First-principles data

## CdCl2-type CoCl₂ (R-3m, no. 166), 2D form, 3 layers
HSE06 hybrid DFT results
remark: doubtful: the differences between the cells may be largely numerical noise or rounding
ionisation energy: 7.9 eV

## As2S3, sheet
DFT (PBE) results
ionisation energy: 5.8 eV

## In₃PAsSb (Cm, no. 8), (010) surface plane, 6.5 Å film
DFT (PBEsol) results
ionisation energy: 4.9 eV

## chalcopyrite MgSiAs₂, (110) surface plane, 6.3 Å film
DFT (PBEsol) results
ionisation energy: 5.1 eV